First-principles data

compound & symmetry & functional & result \\
\hline
Ge3 Pd1 Y2 & No. 191 & r2SCAN meta-GGA & nearest neighbours (Pd–Ge) 2.40 Å; nearest neighbours (Y–Ge) 3.16 Å \\
Ir1 Mo4 Ta5 & No. 123 & r2SCAN meta-GGA & theoretical band gap with spin-orbit coupling 0.00 eV \\
Au2 Sb1 Se1 & No. 8 & r2SCAN meta-GGA & volume 24.2 Å³/atom \\
Bi2 La1 Pd7 & No. 139 & r2SCAN meta-GGA & reflectance (450 nm) 52 %; reflectance (550 nm) 53 %; reflectance (633 nm) 54 %; reflectance (650 nm) 53 % \\
N3 Nb2 V4 Zn3 & No. 15 & r2SCAN meta-GGA & formation energy -0.80 eV/atom \\
In1 Sc3 Se1 & No. 11 & r2SCAN meta-GGA & log moment slope with log volume 0.91; hydrostatic bulk modulus 72.3 GPa \\
Ca2 Cu3 Pd1 Sb4 & No. 115 & r2SCAN meta-GGA & reflectance (450 nm) 47 %; reflectance (550 nm) 42 %; reflectance (633 nm) 36 %; reflectance (650 nm) 37 % \\
Ti3Pd & Pm-3n & r2SCAN meta-GGA & plasma frequency 3.14 eV; rms Fermi velocity 2.64 ×10⁵ m/s; resistivity times mean free path 13.9 ×10⁻¹⁶ Ω m²; spin polarisation of current 13 % \\
Ag2 Cl1 H1 S1 & No. 99 & r2SCAN+rVV10 & distance to the next valence band 0.00 eV \\
Li3Y2PuS6 & C2/m & r2SCAN meta-GGA & hole mass (at 10° from c) 23 m_e \\
Cs2 Hf1 Ho2 Te6 & No. 12 & r2SCAN+rVV10 & hole mass (along b) 0.31 m_e; hole mass (along a) 0.31 m_e; hole mass (normal to the ab plane) 11 m_e \\
Cr5 Fe3 & No. 65 & r2SCAN meta-GGA & largest spin moment within a sphere 2.81 μB \\